DFT results

compound, symmetry, theory, remark, formation energy from the elements [eV per atom]
BiTiO₃, "R3̄c, rhombohedral", GGA-PBEsol, -, -2.15
Ag5In3Sn4, Pmm2, r²SCAN, doubtful: it includes the strain energy of another functional's geometry, 0.12
Tl2Te5, I4/m, r2SCAN+D3(BJ), doubtful: it includes the strain energy of another functional's geometry, -0.08
Al₅GaP₆, "P31m, trigonal", GGA-PBEsol, -, -0.54
TaNb2N3, P-3m1, GGA-PBE, -, -0.95
Ag₆InSn, "P4/mmm, tetragonal", DFT-LDA, doubtful: it includes the strain energy of another functional's geometry, 0.02
Ag2Cu2In3Sn, Pmm2, r²SCAN, -, 0.03
ordered Si₀.₃₇₅Ge₀.₆₂₅, "P4̄3m, cubic", PET-OMat-S (machine-learned potential), -, 0.02
WHfS₂Se₂, "P6̄m2, hexagonal", DFT-LDA, -, -0.96
A15 Nb₃Ga, -, r²SCAN, -, -0.24
PbMg₂SSe₂, "P3̄m1, trigonal", GGA-PBE, -, -1.02
Li₂AgAl, "F4̄3m, cubic", r²SCAN, -, -0.23